According to HSEsol, Hf2Ti2P (P-3m1) has a bulk modulus B of 123 GPa.
According to GGA-PBEsol, Al2InBN4 (P-42m) (uniaxially strained by +2.4% along [001]) has a cell volume per atom of 10.3 Å3/atom.
At the GFN1-xTB (tight binding) level, InGa2BP4 (R3m) (-0.5% biaxial strain in the (0001) plane) shows a min. optical phonon freq. at Γ (imag. as negative) of 42.88 cm⁻¹.
At the r²SCAN level, GeC (germanium carbide) (R3m) shows a theoretical energy band gap of 2.16 eV.
At the vdW-DF3-opt1 level, AgCs2F3 (Immm) shows a cell volume per atom of 21.4 Å3/atom.
At the r²SCAN0 level, MnCd4Se2Te3 (Imm2) (remark: not the ground state) shows a cell volume per atom of 31.8 Å3/atom.
At the HSE level, RhCu2In (P4/mmm) (+2.4% uniaxial strain along [001]) shows a cell volume per atom of 14.6 Å3/atom.
According to HSE, Ni2AgCuIn2 (P3m1) has a cell volume per atom of 15.2 Å3/atom.
According to r²SCAN+D3(BJ), Ca4H6BrCl (C2/m) (+0.75% isotropic strain within the (010) plane) has a strain energy Es of 0.457 meV/atom and a half-trace of the in-plane stress tensor (compression negative) of 0.683 GPa.
At the PET-MAD-S 1.6 (machine-learned potential) level, Ca3GeN3 (R-3) (remark: without LO-TO splitting) shows a highest optical phonon frequency at Γ of 674 cm⁻¹.
According to GGA-PBEsol, GaLu2 (I4/mmm) (lattice parameters set to Y2Ga values) has a basal-plane ρe-ph at 300 K of 35.90 uOhm cm, a c-axis electron-phonon resistivity at 300 K of 84.76 uOhm cm, an electron-phonon coupling constant λ of 0.436 and an electron MFP at 300 K of 4.431 nm.
At the GGA-PBEsol level, NaBO2 (sodium metaborate) (I-42d) shows a bulk modulus B of 153 GPa.